DFT results

At the MACE-MPA-0 (machine-learned potential) level, EuCaTi2O6 (space group P4/mmm) shows a bulk modulus of 180 GPa. At the SevenNet-l3i5 (machine-learned potential) level, RuNiAl3 (space group I4mm) shows a bulk modulus of 143 GPa. Measurements on GeO2 (P42/mnm) find a bulk modulus of 257.6 GPa (rutile, ultrasonics). At the rev-vdW-DF2 level, tetragonal germanium dioxide shows a bulk modulus of 201 GPa. According to SevenNet-0 (machine-learned potential), IrVO3 (space group R3c) (remark: not the ground state) has a bulk modulus of 212 GPa. According to PET-OMat-S (machine-learned potential), HfZr2CN2 (space group P-3m1) has a bulk modulus of 229 GPa. According to PET-OMat-S (machine-learned potential), NbMo (space group Cmm2) has a bulk modulus of 208 GPa. At the DFT (PBEsol) level, Cu3Au-type TiPt3 shows a bulk modulus of 268 GPa. At the rigid-ion Morse (force field) level, ordered Mg0.5Zn0.5SnO3 (space group R3) shows a bulk modulus of 149 GPa. At the DFT (PBEsol) level, ordered Mg0.25Cd0.5Zn0.25O (space group Pm) shows a bulk modulus of 109 GPa. At the MACE-MPA-0 (machine-learned potential) level, RbYOSe (space group Pmm2) (on the lattice of RbLaOSe) shows a bulk modulus of 25 GPa. According to PET-OMat-S (machine-learned potential), IrNi3GeSi3 (space group Pm) has a bulk modulus of 167 GPa. At the DFT (PBEsol) level, ordered TaSi0.5Ge0.5 (space group Pmm2) shows a bulk modulus of 187 GPa. According to SevenNet-0 (machine-learned potential), Mg2Cu3O5 (space group I-4m2) has a bulk modulus of 105 GPa. At the MACE-MPA-0 (machine-learned potential) level, Li2Sr2Mg2O5 (space group P-3m1) shows a bulk modulus of 100 GPa. At the PET-OMat-S (machine-learned potential) level, ordered GaP0.25As0.5Sb0.25 (space group Cm) shows a bulk modulus of 57 GPa. According to PBE+D3(BJ), ReSSe (space group R3m) has a bulk modulus of 55 GPa. At the MACE-MPA-0 (machine-learned potential) level, ordered Mg0.5Zn0.5Al2Te4 (space group F-43m) shows a bulk modulus of 48 GPa. According to MACE-MPA-0 (machine-learned potential), WHfCN (space group R3m) has a bulk modulus of 280 GPa. According to MACE-MPA-0 (machine-learned potential), Cu2MgSi2O6 (space group R-3) has a bulk modulus of 46 GPa. According to PET-OMat-S (machine-learned potential), Fe2Co3Pd3 (space group P-4m2) has a bulk modulus of 131 GPa. At the MACE-MPA-0 (machine-learned potential) level, Ni2SiAl (space group P4/mmm) shows a bulk modulus of 181 GPa. According to DFT (PBEsol), ordered In0.5Sc0.5N (space group P4/mmm) has a bulk modulus of 194 GPa. According to PET-OMAD-S (machine-learned potential), Mg2PtHg (space group P63/mmc) has a bulk modulus of 86 GPa. When GaAs (F-43m) is measured, the bulk modulus is 75.5 GPa (300 K, adiabatic). At the PBE+D3(BJ) level, GaAs (gallium arsenide) (space group P63/mmc) shows a bulk modulus of 78 GPa.